{"compound": "a-InGaZnO4", "system": "H atom (of a hydroxyl; nearest O at 0.979 and 2.07 Å; its O has Ga at 1.92 Å (which has 5 O), Ga at 2.06 Å (5 O)) at interstitial H (charge -1; as a hydroxyl; nearest metals Ga at 2.4 Å, Ga at 2.6 Å, Zn at 2.9 Å, In at 2.9 Å and Zn at 3.0 Å)", "method": "LAK on r2SCAN geometries", "remark": "such values missed their lab check, which had only other elements; a learned potential made the glass; it may ionize in a larger cell; metals trap two of the electrons, and in HSE06 such forms are almost never as stable as charge +1; includes a lasting rearrangement of the glass", "C_Q(²H) [MHz]": 0.252, "electric field gradient asymmetry parameter": 0.09}